Computed values

We ran r²SCAN+rVV10 on monoclinic Ca₂S₅Sb₂ (space group P2₁/c) and found that its electron mass (along b) is 0.12 m_e and its electron mass (at 3° from c) is 7.2 m_e.
When triclinic C₈H₁₈BrNO₂SZn (space group P-1) is calculated with r²SCAN+rVV10, the volume is 10 Å³/atom.